Calculations on the initial uptake of tricarbonyl(trimethylenemethane)ruthenium after the inhibitor (dimethylamino)trimethylsilane (100 Pa; a full layer wherever it stays) on bare Ru(0001) versus α-cristobalite SiO2(101) with 4.9 Cl per nm² (P_prec = 10 Pa) with transition-state theory on rev-vdW-DF2//r2SCAN+rVV10 (no better than guessing on published processes) (remark: this method missed its lab check on sticking probabilities; first steps on ideal surfaces, not a film's selectivity; this approach missed its lab check on selectivity; uptake on Ru(0001) is rough) yield a log10 of the uptake rate on Ru(0001) over that on chlorinated cristobalite (150 °C) of 2.4, a log10 of the uptake rate on Ru(0001) over that on chlorinated cristobalite (250 °C) of 1.5 and a log10 of the uptake rate on Ru(0001) over that on chlorinated cristobalite (350 °C) of 0.8.